DFT results

free-standing (100) slab of polar orthorhombic (Pca21) HfO2 with 6 cation layers, polarization along c, NH substituted for O on both surfaces, 1 per surface per 25 Å² cell by PBEsol on r2SCAN+rVV10 geometries (remark: not checked against measurements; sensitive to the arrangement of H) → absolute electrostatic potential energy difference between the vacuum regions on either side of the slab 0.00 eV
vacuum-separated ZrO2 (112) slab containing 8 cation planes and constructed from the tetragonal structure (space group P42/nmc), orientation given for a 3.6 × 3.6 × 5.2 Å bulk cell, each surface carrying 3 adsorbed H2O per 37 Å² by r2SCAN on r2SCAN+rVV10 geometries (remark: not checked against measurements; it may have no barrier to the lower form; some molecules are loosely bound and turn easily; sensitive to the arrangement of H; only metastable) → absolute electrostatic potential energy difference between the vacuum regions on either side of the slab 0.00 eV
vacuum-separated Hf0.5Zr0.5O2 (101) slab containing 5 cation planes and constructed from the tetragonal structure (space group P42/nmc), Miller indices referred to a 3.6 × 3.6 × 5.2 Å cell, alternating Hf and Zr planes, 3 HCl adsorbed per 45 Å² cell on each surface by PBEsol on r2SCAN+rVV10 geometries (remark: not checked against measurements; it may have no barrier to the lower form; sensitive to the arrangement of H; only metastable) → absolute electrostatic potential energy difference between the vacuum regions on either side of the slab 0.35 eV